Relaxed structures from a DFT study of Ag on Zn's site next to Si on Zn's site in ZnO (P63mc)

They can include metastable forms, forms that only their symmetry keeps from distorting, and reference structures, such as a clean host or a free molecule. Many lattices were held, and may come from another functional. Learned potentials proposed many of the starting structures, and made any amorphous part.

A supercell with the defect (1 Ag, 36 O, 1 Si and 34 Zn atoms, charge +2, net moment 1 μB), relaxed in r2SCAN:
72
Lattice="1.6177 -8.4059 -5.2115 -1.6177 8.4059 -5.2115 9.7063 0 -5.2115" pbc="T T T"
O 8.075 -0.927 -13.67
Zn 9.7 -1.871 -13.038
Zn 8.148 0.91 -13.034
O 9.651 -1.926 -11.056
O 8.022 0.914 -11.089
O 6.467 3.713 -11.083
O 8.063 6.564 -11.076
O 8.097 -4.989 -10.951
O 6.485 -1.949 -11.031
O 4.887 0.9 -11.042
Zn 1.622 -0.955 -10.453
Zn 3.254 1.864 -10.47
Zn 6.423 -3.794 -10.405
Zn 9.738 -3.756 -10.41
Zn 4.869 -0.964 -10.401
Zn 8.067 -0.943 -10.415
Zn 6.454 1.871 -10.398
Zn 4.872 4.669 -10.39
Zn 8.064 4.691 -10.43
O 8.114 -6.551 -8.759
O 6.489 -3.751 -8.458
O 3.256 -3.725 -8.459
O 9.699 -3.744 -8.457
O 1.602 -0.973 -8.488
O 3.252 1.841 -8.46
O -0.035 1.907 -8.488
O 4.866 -0.926 -8.418
O 8.095 -0.915 -8.429
O 6.483 1.864 -8.432
O 4.872 4.646 -8.4
O 1.609 4.684 -8.449
O 8.065 4.66 -8.44
O 4.933 -6.492 -8.15
Zn 1.599 0.917 -7.962
Zn 1.633 -4.651 -7.866
Zn 8.096 0.939 -7.855
Zn 3.216 3.711 -7.865
Zn 6.523 -7.518 -7.786
Zn 8.096 -4.645 -7.82
Zn 3.228 -1.854 -7.832
Zn 6.482 -1.874 -7.822
Zn 9.725 -1.862 -7.843
Zn 4.86 0.938 -7.823
Zn 6.481 3.714 -7.841
Zn 0.009 3.754 -7.798
Zn 4.861 6.519 -7.797
Zn 1.627 6.553 -7.836
Zn 4.856 -4.586 -7.73
O 1.369 0.823 -6.033
O 1.621 -4.638 -5.885
O 3.211 3.764 -5.891
O 1.632 6.546 -5.86
O 3.199 -7.472 -5.816
O 4.852 -4.638 -5.763
O 6.489 -1.88 -5.845
O 3.247 -1.805 -5.846
O 5.241 0.987 -5.795
O -0.024 3.744 -5.823
O 7.908 1.092 -5.743
Zn 1.652 -6.463 -5.223
Zn 3.227 -3.686 -5.21
Zn 1.57 -0.963 -5.244
Zn 4.884 -0.951 -5.212
Zn 8.079 -0.96 -5.205
Si 6.512 1.835 -5.216
Zn -0.082 1.875 -5.229
Zn 1.597 4.691 -5.225
Ag 2.944 1.791 -5.03
O 1.628 -0.909 -3.266
O 4.886 -0.931 -3.248
O 0.003 1.861 -3.234
Zn 1.621 0.938 -2.576

A supercell with the defect (1 Ag, 36 O, 1 Si and 34 Zn atoms, charge +2, net moment 1 μB), relaxed in HSE06:
72
Lattice="1.6177 -8.4059 -5.2115 -1.6177 8.4059 -5.2115 9.7063 0 -5.2115" pbc="T T T"
O 8.076 -0.93 -13.669
Zn 9.701 -1.876 -13.038
Zn 8.146 0.907 -13.04
O 9.655 -1.926 -11.056
O 8.026 0.914 -11.093
O 6.465 3.711 -11.086
O 8.065 6.565 -11.074
O 6.483 -1.951 -11.031
O 4.882 0.903 -11.048
O 8.095 -4.994 -10.949
Zn 3.253 1.861 -10.461
Zn 6.425 -3.792 -10.401
Zn 9.741 -3.753 -10.408
Zn 1.621 -0.953 -10.446
Zn 4.869 -0.963 -10.404
Zn 8.068 -0.945 -10.42
Zn 6.455 1.867 -10.409
Zn 4.871 4.663 -10.392
Zn 8.063 4.69 -10.433
O 8.111 -6.551 -8.763
O 3.254 -3.723 -8.45
O 6.485 -3.75 -8.456
O 9.699 -3.741 -8.456
O 1.603 -0.972 -8.48
O 3.254 1.838 -8.454
O -0.034 1.904 -8.485
O 4.867 -0.925 -8.418
O 8.095 -0.914 -8.431
O 6.482 1.862 -8.44
O 4.871 4.644 -8.399
O 1.608 4.683 -8.447
O 8.063 4.656 -8.441
O 4.929 -6.489 -8.184
Zn 1.597 0.916 -7.957
Zn 1.631 -4.653 -7.861
Zn 8.093 0.941 -7.862
Zn 3.212 3.709 -7.872
Zn 6.511 -7.519 -7.79
Zn 8.094 -4.639 -7.825
Zn 3.231 -1.851 -7.828
Zn 6.484 -1.872 -7.824
Zn 9.725 -1.857 -7.843
Zn 4.866 0.937 -7.829
Zn 6.479 3.709 -7.848
Zn 0.007 3.753 -7.798
Zn 4.86 6.516 -7.798
Zn 1.625 6.553 -7.835
Zn 4.855 -4.59 -7.728
O 1.402 0.848 -6.018
O 1.621 -4.638 -5.879
O 3.199 3.749 -5.877
O 1.63 6.548 -5.858
O 3.199 -7.47 -5.81
O 4.851 -4.642 -5.763
O 6.494 -1.885 -5.846
O 3.252 -1.803 -5.841
O 5.246 0.986 -5.793
O -0.027 3.745 -5.824
O 7.905 1.093 -5.742
Zn 1.65 -6.462 -5.219
Zn 3.229 -3.687 -5.21
Zn 1.572 -0.963 -5.246
Zn 4.894 -0.958 -5.21
Zn 8.079 -0.964 -5.202
Si 6.513 1.833 -5.216
Zn -0.083 1.876 -5.231
Zn 1.581 4.7 -5.213
Ag 2.962 1.815 -5.047
O 1.629 -0.905 -3.266
O 4.885 -0.932 -3.247
O 0.003 1.861 -3.234
Zn 1.617 0.936 -2.566

A supercell with the defect (1 Ag, 36 O, 1 Si and 34 Zn atoms, charge +2, net moment 1 μB), relaxed in PBEsol:
72
Lattice="1.6177 -8.4059 -5.2115 -1.6177 8.4059 -5.2115 9.7063 0 -5.2115" pbc="T T T"
O 8.076 -0.93 -13.668
Zn 9.703 -1.873 -13.035
Zn 8.15 0.909 -13.036
O 9.659 -1.922 -11.056
O 8.028 0.916 -11.089
O 6.466 3.714 -11.083
O 8.062 6.564 -11.075
O 8.098 -4.975 -10.956
O 6.487 -1.945 -11.032
O 4.888 0.9 -11.043
Zn 1.62 -0.953 -10.454
Zn 3.255 1.864 -10.475
Zn 6.415 -3.791 -10.405
Zn 9.744 -3.752 -10.406
Zn 4.869 -0.963 -10.402
Zn 8.072 -0.942 -10.417
Zn 6.457 1.872 -10.402
Zn 4.871 4.669 -10.392
Zn 8.065 4.691 -10.429
O 8.113 -6.55 -8.75
O 3.252 -3.724 -8.458
O 6.487 -3.747 -8.458
O 9.701 -3.743 -8.455
O 1.601 -0.971 -8.489
O 3.249 1.842 -8.467
O -0.033 1.905 -8.489
O 4.862 -0.925 -8.42
O 8.094 -0.917 -8.433
O 6.48 1.863 -8.435
O 4.87 4.645 -8.403
O 1.61 4.68 -8.448
O 8.066 4.66 -8.44
O 4.937 -6.488 -8.142
Zn 1.602 0.918 -7.962
Zn 1.632 -4.654 -7.863
Zn 8.093 0.938 -7.857
Zn 3.217 3.707 -7.854
Zn 6.524 -7.523 -7.788
Zn 8.094 -4.641 -7.821
Zn 3.226 -1.854 -7.831
Zn 6.479 -1.87 -7.822
Zn 9.723 -1.861 -7.841
Zn 4.856 0.94 -7.825
Zn 6.48 3.714 -7.844
Zn 0.009 3.752 -7.798
Zn 1.628 6.548 -7.832
Zn 4.862 6.515 -7.796
Zn 4.855 -4.58 -7.732
O 1.377 0.824 -6.036
O 1.623 -4.639 -5.884
O 3.21 3.762 -5.888
O 1.631 6.546 -5.857
O 3.202 -7.472 -5.824
O 4.853 -4.638 -5.766
O 6.486 -1.879 -5.846
O 3.25 -1.81 -5.847
O 5.226 0.985 -5.801
O -0.024 3.746 -5.825
O 7.916 1.084 -5.75
Zn 1.655 -6.465 -5.224
Zn 3.23 -3.689 -5.207
Zn 1.58 -0.958 -5.24
Zn 8.076 -0.964 -5.201
Zn 4.881 -0.947 -5.21
Si 6.509 1.836 -5.22
Zn -0.073 1.876 -5.231
Zn 1.601 4.688 -5.224
Ag 2.919 1.79 -5.001
O 1.629 -0.915 -3.263
O 4.886 -0.936 -3.246
O 0 1.861 -3.236
Zn 1.622 0.937 -2.586

A supercell with the defect (1 Ag, 36 O, 1 Si and 34 Zn atoms, charge +2, net moment 1 μB), relaxed in RPBE:
72
Lattice="1.6177 -8.4059 -5.2115 -1.6177 8.4059 -5.2115 9.7063 0 -5.2115" pbc="T T T"
O 8.072 -0.921 -13.669
Zn 9.697 -1.866 -13.037
Zn 8.148 0.919 -13.029
O 9.642 -1.928 -11.056
O 8.015 0.921 -11.084
O 6.462 3.715 -11.076
O 8.059 6.569 -11.082
O 6.487 -1.958 -11.027
O 4.895 0.894 -11.037
O 8.1 -4.979 -10.95
Zn 1.627 -0.964 -10.465
Zn 3.258 1.863 -10.487
Zn 6.419 -3.81 -10.412
Zn 9.732 -3.759 -10.409
Zn 4.876 -0.969 -10.392
Zn 8.063 -0.938 -10.413
Zn 6.451 1.879 -10.379
Zn 4.872 4.677 -10.381
Zn 8.061 4.699 -10.43
O 8.119 -6.545 -8.753
O 3.261 -3.723 -8.467
O 6.497 -3.748 -8.462
O 9.7 -3.746 -8.454
O 1.599 -0.977 -8.498
O 3.251 1.839 -8.476
O -0.039 1.914 -8.501
O 4.866 -0.923 -8.408
O 8.097 -0.913 -8.428
O 6.479 1.864 -8.414
O 4.868 4.646 -8.39
O 1.611 4.683 -8.446
O 8.063 4.664 -8.44
O 4.956 -6.481 -8.135
Zn 1.598 0.92 -7.991
Zn 1.636 -4.647 -7.878
Zn 3.213 3.701 -7.858
Zn 6.55 -7.52 -7.783
Zn 8.097 -4.654 -7.815
Zn 3.224 -1.854 -7.836
Zn 6.485 -1.876 -7.822
Zn 9.727 -1.863 -7.85
Zn 4.847 0.942 -7.808
Zn 8.099 0.939 -7.845
Zn 6.482 3.72 -7.828
Zn 0.01 3.755 -7.793
Zn 4.862 6.52 -7.793
Zn 1.634 6.555 -7.838
Zn 4.863 -4.569 -7.728
O 1.352 0.815 -6.062
O 1.62 -4.632 -5.896
O 3.243 -1.803 -5.851
O 3.216 3.719 -5.884
O 1.642 6.539 -5.862
O 3.2 -7.478 -5.823
O 4.852 -4.633 -5.758
O 6.485 -1.874 -5.844
O 5.216 1.005 -5.784
O -0.026 3.749 -5.819
O 7.905 1.089 -5.746
Zn 1.652 -6.462 -5.24
Zn 3.222 -3.683 -5.209
Zn 1.565 -0.963 -5.249
Zn 4.875 -0.94 -5.217
Zn 8.078 -0.947 -5.207
Si 6.507 1.839 -5.215
Zn -0.079 1.877 -5.227
Zn 1.616 4.677 -5.234
Ag 2.919 1.734 -5.001
O 1.633 -0.91 -3.27
O 4.889 -0.931 -3.251
O 0.008 1.861 -3.232
Zn 1.636 0.941 -2.587
